DFT results

Calculations on Cs4H4TeSSe2 in Cm with rMS-RPBEl (remark: doubtful: it relaxed to a cell whose proportions differ from the given one's by over 8%) yield an electron effective mass of 0.48 mₑ.

With DFT-r2SCAN, we obtain for tetragonal Na2LiGaI4 in I4/mmm an electron effective mass of 0.28 mₑ.